Within GFN1-xTB (tight binding), Ge2Si5C (space group P3m1) is found to have a density of states within about 0.4 eV of the Fermi level of 0.169 states/eV per atom. Within GGA-PBEsol, P substituting for N (next to 6 Hf) in Hf3ZrCN2 (space group R3m) (1 in 8) is found to have a density of states within about 0.4 eV of the Fermi level of 0.467 states/eV per atom. Sr substituting for Ba in Ba2Zn3In4Sn (space group P-4m2) (10% Sr) was studied in GGA-PBEsol, where its density of states within about 0.4 eV of the Fermi level equals 0.394 states/eV per atom. Within HSE, NbW2Pt2Si6 (space group Cm) is found to have a density of states within about 0.4 eV of the Fermi level of 0.330 states/eV per atom. A neutral N interstitial in ZrNbCN (space group P3m1) (36-atom cell) was studied in r²SCAN, where its density of states within about 0.4 eV of the Fermi level equals 0.232 states/eV per atom. V substituting for Ti in TiNbCo6 (space group Fm-3m) (1 in 4) was studied in GGA-PBEsol, where its density of states within about 0.4 eV of the Fermi level equals 1.197 states/eV per atom. Zr substituting for Hf (Zr_Hf) in ScHfP2 (space group I4_1/amd) (1 in 8) was studied in MS-PBEl, where its density of states within about 0.4 eV of the Fermi level equals 0.308 states/eV per atom. Within WC, La3Pt2In3 (space group P-62m) is found to have a density of states within about 0.4 eV of the Fermi level of 0.641 states/eV per atom. Within r2SCAN+rVV10, Hf2Pd2Te7Cl (space group Cm) (far pair) is found to have a density of states within about 0.4 eV of the Fermi level of 0.373 states/eV per atom and an interaction energy of the pair (negative for attraction) of -0.502 eV. Within GGA-PBEsol, a neutral Ni vacancy (V_Ni) (next to 2 Fe, 2 Ge and 8 Ni) in FeNi6Ge (space group P4/mmm) (32-atom cell) is found to have a density of states within about 0.4 eV of the Fermi level of 0.825 states/eV per atom, a spin polarisation near the Fermi level of -30.13 %, a net spin moment of the cell of 20.71 μB and a largest spin moment on one atom of 2.937 μB. Within HSE, Mn2TiCrTe6 (space group R3) is found to have a density of states within about 0.4 eV of the Fermi level of 0.387 states/eV per atom, a spin polarisation near the Fermi level of 14.89 % and a largest spin moment on one atom of 4.522 μB. Bi substituting for Sn (Bi_Sn) (6-fold site) in AgIn3Sn2S8 (space group R3m) (1 in 4) was studied in r²SCAN, where its density of states within about 0.4 eV of the Fermi level equals 0.065 states/eV per atom. Ga substituting for Si (Ga_Si) in SrPdAuSi2 (space group I-4m2) (1 in 10) was studied in HSE, where its density of states within about 0.4 eV of the Fermi level equals 0.358 states/eV per atom. A neutral B interstitial in AlB7P6As2 (space group P3m1) (48-atom cell) was studied in LDA, where its density of states within about 0.4 eV of the Fermi level equals 0.111 states/eV per atom. Within HSE, a neutral Bi-on-Pd antisite (Bi_Pd) in Pt4Pd4Bi (space group I4/mmm) (27-atom cell) is found to have a density of states within about 0.4 eV of the Fermi level of 0.561 states/eV per atom. ordered In0.4Ga0.6Sb (space group F222) was studied in r2SCAN+SOC, where its density of states within about 0.4 eV of the Fermi level equals 0.384 states/eV per atom.